Calculated properties

We ran optB88-vdW//r²SCAN+rVV10 on the reaction HfCl4 → HfCl3* + Cl* at a full inhibitor layer of CF3COOH (bound by CF3COOH → C2O2F3* + ½ H2; 6.1 per nm²), less one molecule per cell, on clean copper (111) surface (supercell area of 1.48 nm²) (remark: not checked against measurements; the inhibitors move aside, over an unknown barrier) and found that its reaction energy before product desorption, relative to the separated reactants is -1.20 eV. We ran optB88-vdW//rev-vdW-DF2 on the reaction TaCp(CO)4* + H* → Ta(CO)4* + CpH* on Si-terminated TaSi2(10-12) (remark: this method puts whole depositions too far uphill; the surface itself rearranges) and found that its reaction energy E_rxn, non-interacting separate adsorbates is -0.61 eV. When Ru–C2H5 bond cleavage in adsorbed Ru(C2H5), giving Ru* + C2H5*, on Ru(10-11) is calculated with optB88-vdW//rev-vdW-DF2 (remark: this method puts whole depositions too far uphill), the reaction energy E_rxn, non-interacting separate adsorbates is 0.16 eV. When Cl–H bond scission in HCl* to give Cl* and H* on CsCl-structured RuSi(110) with mixed Ru/Si termination is calculated with rev-vdW-DF2 (remark: not checked against measurements), the reaction energy E_rxn, non-interacting separate adsorbates is -0.74 eV. When the reaction MoCl5 → MoCl4* + Cl* at a full inhibitor layer of 1,3-diisopropylimidazol-2-ylidene (bound by IiPr → C9H15N2* + ½ H2; 1.3 per nm²) on clean tungsten (110) surface (supercell area of 1.48 nm²) is calculated with optB88-vdW//r²SCAN+rVV10 (remark: not checked against measurements; other bonds change too; the inhibitors move aside, over an unknown barrier), the reaction energy before product desorption, relative to the separated reactants is -6.02 eV. We ran ωB97M-V//r²SCAN+rVV10 on the ligand transfer F* + Sn(acac)2 → acac* + SnF(acac), which hands acac to a top Al atom (originally bonded to 4 F and 2 O) on amorphous AlOF (1.39 nm² cell) (remark: not checked against measurements; one site of one small amorphous model; the product has a lower form; the starting site has a lower form) and found that its net reaction energy including product desorption, relative to the separated reactants is 1.09 eV and its desorption energy of the gaseous reaction product is 0.99 eV. When the reaction [C2H3O2]* + MoO2Br2 → Br* + [C2H3O2]MoO2Br at a full inhibitor layer of acetic acid (bound by AcOH + OH* → C2H3O2* + H2O; 3.4 per nm²) on amorphous SiO2 with 4.1 OH per nm² (1.45 nm² cell) is calculated with r²SCAN+rVV10 (remark: not checked against measurements; one patch of a glass that a learned potential made; the slab has a lower form), the energy of the separated products relative to the separated reactants is 0.78 eV. When the reaction N-H* + SiHCl3 → N-SiHCl2* + HCl on amorphous Si3N4 with surface densities of 4.3 NH2 and 4.3 NH per nm² (supercell area of 1.16 nm²) is calculated with r²SCAN+rVV10 (remark: not checked against measurements; its edge-sharing tetrahedra may be unusually reactive; one patch of a glass that a learned potential made; the adsorbed by-product has given its proton to another atom; the slab has a lower form), the reaction energy before product desorption, relative to the separated reactants is -0.96 eV and the reaction energy for desorption of the gaseous product is 0.88 eV. We ran RPBE//rev-vdW-DF2 on the reaction WCl6* + SiCl3* → WCl5* + SiCl4* on Si-terminated tetragonal WSi2(112) (remark: this method puts whole depositions too far uphill) and found that its reaction energy E_rxn, non-interacting separate adsorbates is 0.33 eV. When the reaction Si(nPr)(OMe)3 → Si(nPr)(OMe)2* + OMe* (Si(nPr)(OMe)3 = trimethoxy(propyl)silane) on clean C54-TiSi2(001) (supercell area of 1.57 nm²) is calculated with RPBE//r²SCAN+rVV10 (remark: not checked against measurements; other bonds change too; the slab has a lower form), the reaction energy before product desorption, relative to the separated reactants is -0.16 eV. When the reaction CNH* → NH* + C* on Sc/Si-terminated ScSi(010) (axes c < a < b) is calculated with optB88-vdW//rev-vdW-DF2 (remark: not checked against measurements; the program warned about an electronic state), the reaction energy E_rxn, non-interacting separate adsorbates is 0.37 eV. When the decomposition step of surface-bound cyclic CH2CH2CH2CH2CH2 to cyclic CH2CH2CH2CH2CH plus adsorbed H on Al/Co-terminated CoAl(110) is calculated with RPBE//rev-vdW-DF2 (remark: not checked against measurements), the reaction energy E_rxn, non-interacting separate adsorbates is 0.33 eV.